Calculated properties

4H-SiC, H$_\text{i}$, 4H polytype, -1 charge state, defect concentration 1×10²⁰ cm⁻³, free-carrier scattering neglected, RTA at 300 K
functional: PBEsol (partly with r2SCAN force constants) + T-matrix and Boltzmann transport
remark: the same calculation in r2SCAN missed its lab check on dopants that give free carriers; the defect's scattering is probably a little low
vibrational frequency below which modes carry 50% of the phonon heat flux: 3.8 THz
phonon MFP at 50% thermal conductivity accumulation: 980 nm

GaInZnO$_{4}$ [R3m, No. 160], Hf$_\text{Zn}$, ordered host, 1×10²⁰ defects per cm³ in charge state +2, at 300 K, within the RTA, excluding free-carrier scattering
functional: PBEsol (partly with r2SCAN force constants) + T-matrix and Boltzmann transport
remark: the same calculation in r2SCAN missed its lab check on dopants that give free carriers; the defect's scattering is probably a little low; the real, disordered material conducts heat much less well
vibrational frequency below which modes carry 50% of the phonon heat flux: 1.3 THz
phonon MFP at 50% thermal conductivity accumulation: 220 nm

GaAs, H$_\text{As}$, defect charge +2, H in a relaxed off-site position, scattering by free carriers excluded, 1e20 defects per cm³, at 300 K within the RTA
functional: PBEsol (partly with r2SCAN force constants) + T-matrix and Boltzmann transport
remark: the same calculation in r2SCAN missed its lab check on dopants that give free carriers; the defect's scattering is probably a little low; rough, as an atom is too loosely held to be harmonic
vibrational frequency below which modes carry 50% of the phonon heat flux: 1.8 THz
phonon MFP at 50% thermal conductivity accumulation: 27 nm

cubic diamond (C), Mn substitutional, charge -1, no free-carrier scattering, 1e20 defects/cm³, 300 K, relaxation-time approximation
functional: HSE06 (partly with r2SCAN force constants) + T-matrix and Boltzmann transport
remark: the same calculation in r2SCAN missed its lab check on dopants that give free carriers; from a small supercell, whose images affect the defect strongly
vibrational frequency below which modes carry 50% of the phonon heat flux: 5.3 THz
phonon MFP at 50% thermal conductivity accumulation: 1400 nm

ZnO, Er$_\text{Zn}$, BTE-RTA, T = 300 K, q = +1, n$_{def}$ = 1e20 cm⁻³, carrier-phonon scattering not included
functional: r2SCAN + T-matrix and Boltzmann transport
remark: this method missed its lab check on dopants that give free carriers; the defect's scattering is probably a little low
vibrational frequency below which modes carry 50% of the phonon heat flux: 2.9 THz
phonon MFP at 50% thermal conductivity accumulation: 34 nm

AlN, K$_\text{Al}$, BTE-RTA, T = 300 K, q = -2, n$_{def}$ = 1e20 cm⁻³, carrier-phonon scattering not included
functional: r2SCAN + T-matrix and Boltzmann transport
remark: this method missed its lab check on dopants that give free carriers; the defect's scattering is probably a little low
vibrational frequency below which modes carry 50% of the phonon heat flux: 3.3 THz
phonon MFP at 50% thermal conductivity accumulation: 130 nm

AlAs, Ge$_\text{Al}$, BTE-RTA, T = 300 K, q = +1, n$_{def}$ = 1e20 cm⁻³, carrier-phonon scattering not included
functional: PBEsol (partly with r2SCAN force constants) + T-matrix and Boltzmann transport
remark: the same calculation in r2SCAN missed its lab check on dopants that give free carriers; the defect's scattering is probably a little low
vibrational frequency below which modes carry 50% of the phonon heat flux: 1.7 THz
phonon MFP at 50% thermal conductivity accumulation: 310 nm

MgO, Ge$_\text{Mg}$, BTE-RTA at 300 K, neutral defect density of 1e20 cm^-3
functional: PBEsol (partly with r2SCAN force constants) + T-matrix and Boltzmann transport
remark: the same calculation in r2SCAN missed its lab check
vibrational frequency below which modes carry 50% of the phonon heat flux: 6.3 THz
phonon MFP at 50% thermal conductivity accumulation: 27 nm

diamond cubic Si [Fd-3m], interstitial Na, charge +1, no free-carrier scattering, 1e20 defects/cm³, 300 K, relaxation-time approximation
functional: r2SCAN + T-matrix and Boltzmann transport
remark: this method missed its lab check on dopants that give free carriers
vibrational frequency below which modes carry 50% of the phonon heat flux: 1.9 THz
phonon MFP at 50% thermal conductivity accumulation: 1100 nm

beta-Ga2O3 [C2/m], Zn on Ga's site, tetrahedral Ga site, charge -1, no free-carrier scattering, 1e20 defects/cm³, 300 K, relaxation-time approximation
functional: HSE06 (partly with r2SCAN force constants) + T-matrix and Boltzmann transport
remark: the same calculation in r2SCAN missed its lab check on dopants that give free carriers; the defect's scattering is probably a little low
vibrational frequency below which modes carry 50% of the phonon heat flux: 2.2 THz
phonon MFP at 50% thermal conductivity accumulation: 76 nm

zinc-blende GeSi [F-43m], Ru on Ge's site, ordered model, neutral, 1e20 defects/cm³, 300 K, relaxation-time approximation
functional: r2SCAN + T-matrix and Boltzmann transport
remark: this method missed its lab check; the real, disordered material conducts heat much less well
vibrational frequency below which modes carry 50% of the phonon heat flux: 1.8 THz
phonon MFP at 50% thermal conductivity accumulation: 930 nm

tetragonal rutile SnO$_{2}$, Ge$_\text{Sn}$, BTE-RTA at 300 K, neutral defect density of 1e20 cm^-3
functional: HSE06 (partly with r2SCAN force constants) + T-matrix and Boltzmann transport
remark: the same calculation in r2SCAN missed its lab check
vibrational frequency below which modes carry 50% of the phonon heat flux: 2.9 THz
phonon MFP at 50% thermal conductivity accumulation: 85 nm

Ge, Mg$_\text{Ge}$, BTE-RTA, T = 300 K, q = -2, n$_{def}$ = 1e20 cm⁻³, carrier-phonon scattering not included
functional: HSE06 (partly with r2SCAN force constants) + T-matrix and Boltzmann transport
remark: the same calculation in r2SCAN missed its lab check on dopants that give free carriers
vibrational frequency below which modes carry 50% of the phonon heat flux: 1.1 THz
phonon MFP at 50% thermal conductivity accumulation: 610 nm

c-In$_{2}$O$_{3}$, As$_\text{O}$, defect charge +1, As in a relaxed off-site position, scattering by free carriers excluded, 1e20 defects per cm³, at 300 K within the RTA
functional: PBEsol (partly with r2SCAN force constants) + T-matrix and Boltzmann transport
remark: the same calculation in r2SCAN missed its lab check on dopants that give free carriers; the defect's scattering is probably a little low
vibrational frequency below which modes carry 50% of the phonon heat flux: 1.2 THz
phonon MFP at 50% thermal conductivity accumulation: 180 nm

zinc-blende InP [F-43m], Au on In's site, charge -2, no free-carrier scattering, 1e20 defects/cm³, 300 K, relaxation-time approximation
functional: r2SCAN + T-matrix and Boltzmann transport
remark: this method missed its lab check on dopants that give free carriers; the defect's scattering is probably a little low
vibrational frequency below which modes carry 50% of the phonon heat flux: 1.3 THz
phonon MFP at 50% thermal conductivity accumulation: 270 nm

zinc-blende BAs, W$_\text{B}$, 1E20 defects/cm3 of charge -1, W shifted off its lattice site (interstitial-like, adjacent vacancy), no phonon scattering by carriers, single-mode RTA, 300 K
functional: PBEsol (partly with r2SCAN force constants) + T-matrix and Boltzmann transport
remark: the same calculation in r2SCAN missed its lab check on dopants that give free carriers; rough, as its electronic state depends on the k-points; sensitive to a small gap between the defect's levels
vibrational frequency below which modes carry 50% of the phonon heat flux: 0.99 THz
phonon MFP at 50% thermal conductivity accumulation: 2100 nm

alpha-Al2O3 [R-3c], C on Al's site, neutral, 1 unpaired electron, C relaxed off the site, 1e20 defects/cm³, 300 K, relaxation-time approximation
functional: PBEsol (partly with r2SCAN force constants) + T-matrix and Boltzmann transport
remark: the same calculation in r2SCAN missed its lab check; leaves out scattering by the defect's spin or reorientation
vibrational frequency below which modes carry 50% of the phonon heat flux: 4.2 THz
phonon MFP at 50% thermal conductivity accumulation: 62 nm

wurtzite BeO [P6$_{3}$mc, No. 186], Ga$_\text{Be}$, BTE-RTA, T = 300 K, q = +1, n$_{def}$ = 1e20 cm⁻³, carrier-phonon scattering not included
functional: PBEsol (partly with r2SCAN force constants) + T-matrix and Boltzmann transport
remark: the same calculation in r2SCAN missed its lab check on dopants that give free carriers; the defect's scattering is probably a little low
vibrational frequency below which modes carry 50% of the phonon heat flux: 10 THz
phonon MFP at 50% thermal conductivity accumulation: 45 nm

GaN, Cu$_\text{i}$, BTE-RTA, T = 300 K, q = +1, n$_{def}$ = 1e20 cm⁻³, carrier-phonon scattering not included
functional: HSE06 (partly with r2SCAN force constants) + T-matrix and Boltzmann transport
remark: the same calculation in r2SCAN missed its lab check on dopants that give free carriers; the defect's scattering is probably a little low
vibrational frequency below which modes carry 50% of the phonon heat flux: 1.9 THz
phonon MFP at 50% thermal conductivity accumulation: 1200 nm